1. PdIrO2 [R-3m, rhombohedral]: PBEsol formation energy -0.38 eV/atom